Simulation summary

- amorphous In-Ga-Zn-O (In:Ga:Zn = 2:1:1), O atom (neighbours Ga at 1.92 Å (which has 5 O), In at 2.06 Å (4 O), Zn at 2.07 Å (4 O), Zn at 2.08 Å (4 O); 3.68 Å from the defect) at an O vacancy holding one H (charge 0; as H on metal; the missing O was bonded to 3 In and 1 Zn; nearest metals In at 2.0 Å, In at 2.1 Å, In at 2.4 Å, Zn at 2.5 Å and Zn at 3.5 Å): HSE06 on r2SCAN geometries (remark: not checked against measurements; a learned potential made the glass; it may ionize in a larger cell; this form is never the stable one in HSE06) ¹⁷O Fermi contact term -47.8 MHz, oxygen-17 principal hyperfine parameter A of smallest magnitude -37.7 MHz, ¹⁷O hyperfine principal value (intermediate in magnitude) -37.9 MHz, largest-magnitude principal component of the oxygen-17 hyperfine interaction -67.7 MHz
- amorphous In-Zn oxide (In:Zn = 5:1), O atom (neighbours In at 2.04 Å (which has 3 O), In at 2.07 Å (6 O), In at 2.17 Å (6 O); 4.67 Å from the defect) at an O vacancy holding one H (charge 0; as H on metal; the missing O was bonded to 4 In; nearest metals In at 1.8 Å, In at 2.4 Å, In at 2.7 Å, In at 2.7 Å and Zn at 3.4 Å): HSE06 on r2SCAN geometries (remark: not checked against measurements; a learned potential made the glass; it may ionize in a larger cell; this form is never the stable one in HSE06) ¹⁷O Fermi contact term -33.3 MHz, oxygen-17 principal hyperfine parameter A of smallest magnitude -20.9 MHz, ¹⁷O hyperfine principal value (intermediate in magnitude) -21.1 MHz, largest-magnitude principal component of the oxygen-17 hyperfine interaction -58.1 MHz
- amorphous GaZnO_x (Ga/Zn = 5/1), O atom (neighbours Ga at 1.81 Å (which has 3 O), Ga at 1.82 Å (4 O), Zn at 2.05 Å (5 O); 3.06 Å from the defect) at an O vacancy holding one H (charge 0; as H on metal; the missing O was bonded to 2 Ga and 1 Zn; nearest metals Ga at 1.6 Å, Ga at 1.9 Å, Zn at 2.3 Å, Ga at 3.0 Å and Ga at 3.3 Å): HSE06 on r2SCAN geometries (remark: not checked against measurements; a learned potential made the glass; this form is never the stable one in HSE06) ¹⁷O Fermi contact term -23.3 MHz, oxygen-17 principal hyperfine parameter A of smallest magnitude -11.4 MHz, ¹⁷O hyperfine principal value (intermediate in magnitude) -12.0 MHz, largest-magnitude principal component of the oxygen-17 hyperfine interaction -46.5 MHz
- amorphous InGaZnO4 cooled from the melt at 270 K/ps, O atom (neighbours Ga at 1.89 Å (which has 4 O), In at 2.08 Å (3 O), In at 2.17 Å (5 O); 3.21 Å from the defect) at an O vacancy holding one H (charge 0; as H on metal; the missing O was bonded to 2 In, 1 Ga and 1 Zn; nearest metals Ga at 1.8 Å, Zn at 2.0 Å, In at 2.3 Å, In at 3.6 Å and In at 3.7 Å): DFT (r2SCAN) (remark: not checked against measurements; a learned potential made the glass; this form is never the stable one in HSE06) ¹⁷O Fermi contact term -67.6 MHz, oxygen-17 principal hyperfine parameter A of smallest magnitude -55.0 MHz, ¹⁷O hyperfine principal value (intermediate in magnitude) -55.3 MHz, largest-magnitude principal component of the oxygen-17 hyperfine interaction -92.5 MHz
- amorphous In-Ga-Zn-O (In:Ga:Zn = 2:3:1), O atom (neighbours In at 2.06 Å (which has 4 O), In at 2.18 Å (5 O), In at 2.20 Å (6 O); 3.26 Å from the defect) at an O vacancy holding one H (charge 0; as H on metal; the missing O was bonded to 2 In and 2 Ga; nearest metals Ga at 2.0 Å, Ga at 2.0 Å, In at 2.5 Å, In at 2.5 Å and In at 3.5 Å): DFT (r2SCAN) (remark: not checked against measurements; a learned potential made the glass; this form is never the stable one in HSE06) ¹⁷O Fermi contact term -46.3 MHz, oxygen-17 principal hyperfine parameter A of smallest magnitude -36.8 MHz, ¹⁷O hyperfine principal value (intermediate in magnitude) -37.2 MHz, largest-magnitude principal component of the oxygen-17 hyperfine interaction -65.0 MHz
- amorphous GaZnO_x (Ga/Zn = 1/2), O atom (neighbours Ga at 1.86 Å (which has 4 O), Ga at 1.98 Å (5 O), Zn at 2.02 Å (3 O); 2.98 Å from the defect) at an O vacancy holding one H (charge 0; as H on metal; the missing O was bonded to 1 Ga and 3 Zn; nearest metals Ga at 2.0 Å, Zn at 2.0 Å, Zn at 2.3 Å, Zn at 2.4 Å and Ga at 3.6 Å): DFT (r2SCAN) (remark: not checked against measurements; a learned potential made the glass; this form is never the stable one in HSE06) ¹⁷O Fermi contact term -52.0 MHz, oxygen-17 principal hyperfine parameter A of smallest magnitude -41.8 MHz, ¹⁷O hyperfine principal value (intermediate in magnitude) -42.0 MHz, largest-magnitude principal component of the oxygen-17 hyperfine interaction -72.2 MHz
- amorphous InGaO_x (In/Ga = 1/2), O atom (neighbours Ga at 1.87 Å (which has 5 O), Ga at 1.87 Å (3 O), Ga at 1.88 Å (4 O); 2.77 Å from the defect) at an O vacancy holding one H (charge 0; as H on metal; the missing O was bonded to 2 In and 2 Ga; nearest metals Ga at 1.8 Å, In at 2.0 Å, In at 2.3 Å, Ga at 2.5 Å and Ga at 3.7 Å): LAK on r2SCAN geometries (remark: not checked against measurements; a learned potential made the glass; it may ionize in a larger cell; this form is never the stable one in HSE06) ¹⁷O Fermi contact term -88.0 MHz, oxygen-17 principal hyperfine parameter A of smallest magnitude -79.0 MHz, ¹⁷O hyperfine principal value (intermediate in magnitude) -79.0 MHz, largest-magnitude principal component of the oxygen-17 hyperfine interaction -107 MHz
- amorphous InZnO_x (In/Zn = 2/1), O atom (neighbours Zn at 2.09 Å (which has 5 O), Zn at 2.14 Å (5 O), In at 2.22 Å (6 O), In at 2.25 Å (5 O); 2.76 Å from the defect) at an O vacancy with one H 3.6 Å away (charge 0; as H on metal; the missing O was bonded to 3 In; the metals nearest to the vacant site are In at 2.0 Å, In at 2.0 Å, In at 2.7 Å, In at 3.4 Å and In at 3.5 Å): DFT (r2SCAN) (remark: not checked against measurements; a learned potential made the glass; it may ionize in a larger cell; this form is never the stable one in HSE06) ¹⁷O Fermi contact term -39.2 MHz, oxygen-17 principal hyperfine parameter A of smallest magnitude -29.5 MHz, ¹⁷O hyperfine principal value (intermediate in magnitude) -30.0 MHz, largest-magnitude principal component of the oxygen-17 hyperfine interaction -58.1 MHz
- amorphous In-Ga-Zn oxide (In:Ga:Zn = 3:1:1), O atom (neighbours In at 2.14 Å (which has 4 O), In at 2.21 Å (3 O), In at 2.23 Å (5 O), In at 2.28 Å (6 O); 3.11 Å from the defect) at an O vacancy with one H 2.2 Å away (charge 0; as H on metal; the missing O was bonded to 2 In and 1 Ga; the metals nearest to the vacant site are In at 1.7 Å, Ga at 1.9 Å, In at 2.9 Å, Zn at 3.2 Å and In at 3.4 Å): HSE06 on r2SCAN geometries (remark: not checked against measurements; a learned potential made the glass; it may ionize in a larger cell; this form is never the stable one in HSE06) ¹⁷O Fermi contact term -47.2 MHz, oxygen-17 principal hyperfine parameter A of smallest magnitude -42.4 MHz, ¹⁷O hyperfine principal value (intermediate in magnitude) -42.6 MHz, largest-magnitude principal component of the oxygen-17 hyperfine interaction -56.5 MHz
- amorphous In-Ga-Zn-O (In:Ga:Zn = 5:1:3), O atom (neighbours In at 2.09 Å (which has 5 O), In at 2.09 Å (4 O), In at 2.20 Å (6 O), Zn at 2.21 Å (5 O); 2.74 Å from the defect) at an O vacancy with one H 2.3 Å away (charge 0; as H on metal; the missing O was bonded to 3 In and 1 Zn; the metals nearest to the vacant site are In at 1.9 Å, In at 2.0 Å, In at 2.7 Å, Zn at 2.7 Å and In at 3.4 Å): LAK on r2SCAN geometries (remark: not checked against measurements; a learned potential made the glass; the structure isn't a minimum in HSE06; this form is never the stable one in HSE06) ¹⁷O Fermi contact term -36.3 MHz, oxygen-17 principal hyperfine parameter A of smallest magnitude -26.9 MHz, ¹⁷O hyperfine principal value (intermediate in magnitude) -27.2 MHz, largest-magnitude principal component of the oxygen-17 hyperfine interaction -54.8 MHz
- amorphous In-Ga-Zn-O (In:Ga:Zn = 1:1:2), O atom (neighbours Zn at 1.96 Å (which has 3 O), Zn at 2.02 Å (4 O), In at 2.19 Å (6 O), Ga at 2.23 Å (6 O), In at 2.37 Å (4 O); 3.15 Å from the defect) at an O vacancy with one H 3.1 Å away (charge 0; as H on metal; the missing O was bonded to 2 Ga and 1 Zn; the metals nearest to the vacant site are In at 1.9 Å, Zn at 2.2 Å, Ga at 2.7 Å, In at 3.0 Å and Ga at 3.1 Å): LAK on r2SCAN geometries (remark: not checked against measurements; a learned potential made the glass; it may ionize in a larger cell; this form is never the stable one in HSE06) ¹⁷O Fermi contact term -102 MHz, oxygen-17 principal hyperfine parameter A of smallest magnitude -86.0 MHz, ¹⁷O hyperfine principal value (intermediate in magnitude) -86.0 MHz, largest-magnitude principal component of the oxygen-17 hyperfine interaction -134 MHz
- amorphous InGaO_x (In/Ga = 3/1), O atom (neighbours In at 2.08 Å (which has 4 O), In at 2.09 Å (4 O), In at 2.18 Å (6 O); 2.89 Å from the defect) at an O vacancy with one H 3.4 Å away (charge 0; as H on metal; the missing O was bonded to 2 In and 1 Ga; the metals nearest to the vacant site are In at 2.0 Å, In at 2.1 Å, In at 3.4 Å, In at 3.5 Å and In at 3.7 Å): HSE06 on r2SCAN geometries (remark: not checked against measurements; a learned potential made the glass; this form is never the stable one in HSE06) ¹⁷O Fermi contact term -99.0 MHz, oxygen-17 principal hyperfine parameter A of smallest magnitude -73.0 MHz, ¹⁷O hyperfine principal value (intermediate in magnitude) -74.0 MHz, largest-magnitude principal component of the oxygen-17 hyperfine interaction -152 MHz
- amorphous In-Ga-Zn-O (In:Ga:Zn = 1:1:4), O atom (neighbours Ga at 1.84 Å (which has 3 O), Ga at 1.86 Å (4 O), Zn at 2.02 Å (4 O); 2.68 Å from the defect) at an O vacancy holding one H (charge 0; as H on metal; the missing O was bonded to 2 Ga and 2 Zn; nearest metals Ga at 1.8 Å, Zn at 1.8 Å, Zn at 2.5 Å, Ga at 2.6 Å and Zn at 3.3 Å): LAK on r2SCAN geometries (remark: not checked against measurements; a learned potential made the glass; it may ionize in a larger cell; this form is never the stable one in HSE06) ¹⁷O Fermi contact term -58.1 MHz, oxygen-17 principal hyperfine parameter A of smallest magnitude -45.0 MHz, ¹⁷O hyperfine principal value (intermediate in magnitude) -45.4 MHz, largest-magnitude principal component of the oxygen-17 hyperfine interaction -83.9 MHz
- amorphous Ga-Zn oxide (Ga:Zn = 1:1), O atom (neighbours Ga at 1.93 Å (which has 4 O), Zn at 1.99 Å (4 O), Ga at 2.06 Å (3 O), Ga at 2.19 Å (5 O); 3.43 Å from the defect) at an O vacancy holding one H (charge 0; as H on metal; the missing O was bonded to 2 Ga and 1 Zn; nearest metals Ga at 1.8 Å, Ga at 1.8 Å, Ga at 3.5 Å, Zn at 3.6 Å and Zn at 3.6 Å): LAK on r2SCAN geometries (remark: not checked against measurements; a learned potential made the glass; this form is never the stable one in HSE06) ¹⁷O Fermi contact term -110 MHz, oxygen-17 principal hyperfine parameter A of smallest magnitude -96.0 MHz, ¹⁷O hyperfine principal value (intermediate in magnitude) -96.0 MHz, largest-magnitude principal component of the oxygen-17 hyperfine interaction -138 MHz
- Ga2O3 with an amorphous structure, O atom (neighbours Ga at 1.85 Å (which has 2 O), Ga at 1.90 Å (5 O), Ga at 1.95 Å (6 O); 2.85 Å from the defect) at an O vacancy holding one H (charge 0; as H on metal; the missing O was bonded to 3 Ga; nearest metals Ga at 1.9 Å, Ga at 2.2 Å, Ga at 2.3 Å, Ga at 3.0 Å and Ga at 3.5 Å): DFT (r2SCAN) (remark: not checked against measurements; a learned potential made the glass; this form is never the stable one in HSE06) ¹⁷O Fermi contact term -93.0 MHz, oxygen-17 principal hyperfine parameter A of smallest magnitude -79.0 MHz, ¹⁷O hyperfine principal value (intermediate in magnitude) -79.0 MHz, largest-magnitude principal component of the oxygen-17 hyperfine interaction -122 MHz
- amorphous In-Ga-Zn-O (In:Ga:Zn = 1:4:1), O atom (neighbours Ga at 1.98 Å (which has 6 O), Ga at 1.99 Å (4 O), In at 2.12 Å (4 O), In at 2.20 Å (5 O); 2.56 Å from the defect) at an O vacancy holding one H (charge 0; as H on metal; the missing O was bonded to 1 In and 2 Ga; nearest metals Ga at 1.7 Å, Ga at 2.1 Å, In at 3.0 Å, Ga at 3.2 Å and Ga at 3.3 Å): LAK on r2SCAN geometries (remark: not checked against measurements; a learned potential made the glass; it may ionize in a larger cell; this form is never the stable one in HSE06) ¹⁷O Fermi contact term -101 MHz, oxygen-17 principal hyperfine parameter A of smallest magnitude -89.0 MHz, ¹⁷O hyperfine principal value (intermediate in magnitude) -89.0 MHz, largest-magnitude principal component of the oxygen-17 hyperfine interaction -126 MHz
- amorphous In-Ga-Zn-O (In:Ga:Zn = 2:1:2), O atom (neighbours Ga at 1.84 Å (which has 4 O), In at 2.13 Å (4 O), In at 2.19 Å (6 O); 3.82 Å from the defect) at an O vacancy holding one H (charge 0; as H on metal; the missing O was bonded to 2 In and 1 Zn; nearest metals Zn at 1.8 Å, In at 2.2 Å, In at 2.3 Å, Zn at 2.9 Å and Ga at 3.5 Å): DFT (r2SCAN) (remark: not checked against measurements; a learned potential made the glass; it may ionize in a larger cell; this form is never the stable one in HSE06) ¹⁷O Fermi contact term -89.0 MHz, oxygen-17 principal hyperfine parameter A of smallest magnitude -78.0 MHz, ¹⁷O hyperfine principal value (intermediate in magnitude) -78.0 MHz, largest-magnitude principal component of the oxygen-17 hyperfine interaction -111 MHz
- amorphous In-Ga-Zn-O (In:Ga:Zn = 1:3:2), O atom (neighbours Ga at 1.86 Å (which has 4 O), Ga at 1.96 Å (5 O), Ga at 1.98 Å (4 O); 5.26 Å from the defect) at an O vacancy (charge +1; the missing O was bonded to 3 Ga; nearest metals Ga at 2.1 Å, Ga at 2.5 Å, Ga at 2.6 Å, Zn at 2.7 Å and Ga at 3.5 Å): LAK on r2SCAN geometries (remark: not checked against measurements; a learned potential made the glass; this form is never the stable one in HSE06) ¹⁷O Fermi contact term -90.0 MHz, oxygen-17 principal hyperfine parameter A of smallest magnitude -72.0 MHz, ¹⁷O hyperfine principal value (intermediate in magnitude) -72.0 MHz, largest-magnitude principal component of the oxygen-17 hyperfine interaction -127 MHz